crystal  symmetry  case  theory  calculated band-gap energy [eV]
MgAgAs-type TiPtGe  -  under biaxial strain of -1.5% in the (110) plane  HSE06  1.57
Cu$_4$Co$_4$Pt$_2$MnNi  I4/mmm, #139  -  PBEsol+DMFT  0.00